A sheet of Al2Si2P3Br3 in P31m (2 layers) was studied in sX-LDA, where its calculated band gap equals 2.67 eV.
monoclinic Cu2Ga2STe3 in #5 was studied in HSE, where its calculated band gap equals 1.43 eV.
A V_O^{×} center (next to 1 Pd) in monoclinic GdKO3Pd in #12 (supercell of 36 atoms) was studied in r²SCAN, where its net spin moment of the cell equals 42 μB and its largest spin moment on one atom equals 6.749 μB.
rhombohedral CaIn4O9Sr2 in #155 was studied in HSE, where its formation energy equals -2.07 eV per atom.
A (10-10)-oriented surface of rhombohedral Co2Ga4RuY in #166 (4.7-Å-thick slab) was studied in HSE, where its density of states within about 0.2 eV of the Fermi level equals 0.292 states/eV per atom, its spin polarisation near the Fermi level equals 11.25 % and its largest spin moment on one atom equals 1.857 μB.
Within MACE-MPA-0 (machine-learned potential), orthorhombic HfSb2VZr5 in #38 is found to have a bulk modulus of 104 GPa.
Within GGA-PBEsol, Mn substituting for Cr in Nb3Cr in Fm-3m (1 in 8) is found to have a density of states within about 0.4 eV of the Fermi level of 1.238 states/eV per atom.
Within DFT-LDA, L10 VIr in P4/mmm is found to have a density of states within about 0.4 eV of the Fermi level of 1.091 states/eV per atom.
Within HSEsol, a (010)-oriented surface of monoclinic As3Ga5NP in #8 (5.7-Å-thick slab) is found to have a calculated smallest direct gap of 1.487 eV.
A (010)-oriented surface of orthorhombic CuSc3 in #71 (4.8-Å-thick slab) was studied in r2SCAN+D3(BJ), where its density of states within about 0.2 eV of the Fermi level equals 2.015 states/eV per atom.
The (110) surface of TiFeCoSn in F-43m (8.5 Å film) was studied in r²SCAN (remark: doubtful), where its net magnetic moment equals 0.76 μB per atom.
Within HISS, a C_i^{×} center in tetragonal Ga8PtY2 in #123 (supercell of 44 atoms) is found to have a density of states within about 0.4 eV of the Fermi level of 0.255 states/eV per atom.
Within DFT-LDA, a C_N center (site 1 of 2) in monoclinic N6RuTi3Zr2 in #12 (doped with 16.7% carbon) is found to have a density of states within about 0.4 eV of the Fermi level of 0.567 states/eV per atom.
Within HSE, a (10-10)-oriented surface of trigonal AlHf2MgNi4 in #164 (7.1-Å-thick slab) (remark: doubtful: it includes the strain energy of another functional's geometry) is found to have a surface energy of 2.31 J/m².
Within r²SCAN, Ge substituting for Sn in Rh2In2Sn in P4/mbm (1 in 6) is found to have a lattice constant a of 6.933 Å, a lattice constant c of 3.858 Å, a mean distance from the doped site to its 4 nearest neighbours of 2.484 Å and a change in volume per atom of -0.673 %.
orthorhombic CdTe2Zn in #26 was studied in HSE, where its formation energy equals -0.59 eV per atom.
Bi substituting for Ni in HfNi2Si2 in I4/mmm (1 in 10) was studied in r²SCAN, where its lattice constant a equals 3.772 Å, its lattice constant c equals 9.894 Å, its mean distance from the doped site to its 4 nearest neighbours equals 2.600 Å and its change in volume per atom equals 5.516 %.
A sheet of InGa3Se3S was studied in r²SCAN, where its calculated widest gap near the Fermi level equals 2.241 eV and its calculated gap between filled and empty levels equals 2.241 eV.
Within DFT-LDA, a (110)-oriented surface of tetragonal CaSr3Zn2 in #99 (8.1-Å-thick slab) is found to have a work function of 1.58 eV.
Within HSEsol+SOC, orthorhombic AgAu2CdMg2Y3 in #38 is found to have a density of states within about 0.4 eV of the Fermi level of 0.569 states/eV per atom and an energy of mixing from Mg3Y3Au2Ag and Cd3Y3Au2Ag in the P-62m structure of -8.526 meV/atom.
Within HSE06+D3(BJ), a sheet of In3GaSe3S in Pm (2 layers) is found to have a calculated band gap of 1.97 eV.
tetragonal B2Ba2N6Pb3Sr in #107 was studied in GGA-PBEsol, where its median energy of the optical transitions equals 3.448 eV.
A V_Mo^{×} center (next to 4 Ge, 8 Mo and 2 Ti) in tetragonal Ge2Mo5Ti in #115 (supercell size: 32 atoms, reference: pure elements) was studied in r²SCAN, where its formation energy equals 2.69 eV.
A N_O center in rhombohedral FrO3Sb in #148 (1 out of 18) was studied in GGA-PBEsol, where its lattice constant a equals 5.423 Å, its lattice constant c equals 27.15 Å, its mean distance from the doped site to its 2 nearest neighbours equals 2.105 Å and its change in volume per atom equals 0.257 %.